First-principles data

| formula | space group | system | method | remark | result |
|---|---|---|---|---|---|
| Li2PdAl | No. 216 | - | r²SCAN | not checked against measurements | specific Sharvin conductance, (001) plane 0.936 ×10¹⁵ S/m²; specific Sharvin conductance, (110) plane 0.887 ×10¹⁵ S/m²; specific Sharvin conductance, (111) plane 0.906 ×10¹⁵ S/m²; mean ballistic G/A, averaged over all planes 0.909 ×10¹⁵ S/m² |
| Al8Mo3 | No. 12 | - | r²SCAN | not checked against measurements; it has a gap in HSE06, so may be no metal | specific Sharvin conductance, (001) plane 0.0176 ×10¹⁵ S/m²; specific Sharvin conductance, (100) plane 0.0192 ×10¹⁵ S/m²; specific Sharvin conductance, (010) plane 0.0131 ×10¹⁵ S/m²; specific Sharvin conductance, (110) plane 0.0140 ×10¹⁵ S/m²; specific Sharvin conductance, (101) plane 0.0190 ×10¹⁵ S/m²; specific Sharvin conductance, (011) plane 0.0138 ×10¹⁵ S/m² |
| YOsB2 | No. 62 | after r2SCAN structural relaxation, unit cell with b < a < c | r²SCAN | - | specific Sharvin conductance, (001) plane 0.209 ×10¹⁵ S/m²; specific Sharvin conductance, (100) plane 0.263 ×10¹⁵ S/m²; specific Sharvin conductance, (010) plane 0.226 ×10¹⁵ S/m²; specific Sharvin conductance, (110) plane 0.241 ×10¹⁵ S/m²; specific Sharvin conductance, (101) plane 0.227 ×10¹⁵ S/m²; specific Sharvin conductance, (011) plane 0.221 ×10¹⁵ S/m² |
| Li2AuSn2 | No. 141 | after r2SCAN structural relaxation | r²SCAN with spin–orbit coupling | - | specific Sharvin conductance, (001) plane 0.297 ×10¹⁵ S/m²; specific Sharvin conductance, (100) plane 0.385 ×10¹⁵ S/m²; specific Sharvin conductance, (110) plane 0.383 ×10¹⁵ S/m²; specific Sharvin conductance, (101) plane 0.383 ×10¹⁵ S/m²; specific Sharvin conductance, (111) plane 0.383 ×10¹⁵ S/m² |
| LiIr3 | Imm2 | r2SCAN structure, axes a < c < b | GGA-PBEsol | - | specific Sharvin conductance, (111) plane 1.10 ×10¹⁵ S/m² |
| BaGe (barium monogermanide) | No. 63 | r2SCAN-optimized geometry with lattice parameters c < a < b | HSE | - | specific Sharvin conductance, (111) plane 0.112 ×10¹⁵ S/m² |
| CaF2-type platinum dialuminide | - | after r2SCAN structural relaxation | r²SCAN with spin–orbit coupling | - | specific Sharvin conductance, (001) plane 0.864 ×10¹⁵ S/m²; specific Sharvin conductance, (110) plane 0.858 ×10¹⁵ S/m²; specific Sharvin conductance, (111) plane 0.894 ×10¹⁵ S/m² |
| ZrCo6Ge6 | No. 191 | after r2SCAN structural relaxation | GGA-PBEsol | - | specific Sharvin conductance, (0001) plane 0.746 ×10¹⁵ S/m²; specific Sharvin conductance, (10-10) plane 0.299 ×10¹⁵ S/m²; specific Sharvin conductance, (11-20) plane 0.303 ×10¹⁵ S/m²; specific Sharvin conductance, (10-11) plane 0.448 ×10¹⁵ S/m² |
| Hf3Ge2 | P4/mbm | r2SCAN structure | r²SCAN with spin–orbit coupling | - | specific Sharvin conductance, (001) plane 0.502 ×10¹⁵ S/m²; specific Sharvin conductance, (100) plane 0.419 ×10¹⁵ S/m²; specific Sharvin conductance, (110) plane 0.396 ×10¹⁵ S/m²; specific Sharvin conductance, (101) plane 0.501 ×10¹⁵ S/m²; specific Sharvin conductance, (111) plane 0.488 ×10¹⁵ S/m² |
| beta-MoNi4 | - | after r2SCAN structural relaxation | LAK | - | specific Sharvin conductance, (001) plane 0.780 ×10¹⁵ S/m²; specific Sharvin conductance, (100) plane 0.636 ×10¹⁵ S/m²; specific Sharvin conductance, (110) plane 0.637 ×10¹⁵ S/m²; specific Sharvin conductance, (101) plane 0.741 ×10¹⁵ S/m²; specific Sharvin conductance, (111) plane 0.717 ×10¹⁵ S/m² |
| phi-AgIn2 | No. 140 | - | r²SCAN with spin–orbit coupling | not checked against measurements | specific Sharvin conductance, (001) plane 0.797 ×10¹⁵ S/m²; specific Sharvin conductance, (100) plane 0.791 ×10¹⁵ S/m²; specific Sharvin conductance, (110) plane 0.729 ×10¹⁵ S/m²; specific Sharvin conductance, (101) plane 0.764 ×10¹⁵ S/m²; specific Sharvin conductance, (111) plane 0.780 ×10¹⁵ S/m²; mean ballistic G/A, averaged over all planes 0.775 ×10¹⁵ S/m² |
| YPtSn | Pnma | r2SCAN structure, axes b < a < c | r²SCAN | - | specific Sharvin conductance, (111) plane 0.448 ×10¹⁵ S/m² |